Crystal	System	Functional	Remark	Root-mean-square (RMS) radius of the orbital occupied by the extra electron in the geometry-optimized anion [Å]
gaseous Si(OMe)3(Me-amd)	name: (N,N'-dimethylacetamidinato)trimethoxysilane	ωB97M-V//ωB97X-D3(BJ)	the ion is at best metastable	1.9